DFT results

one tantalum atom incorporated substitutionally on the silicon sublattice of TiSi2 (C54 phase) 2.8 Å below the Si/Ti-terminated (131) surface, indices refer to a cell with a < b < c
functional: rev-vdW-DF2
remark: this method missed its lab check on pure metals
formation energy of substitutional Ta on the Si site (referenced to the elemental solids): 1.21 eV
solute segregation energy (zero at the corresponding site 4.6 Å deep, negative where this site is more stable): -0.32 eV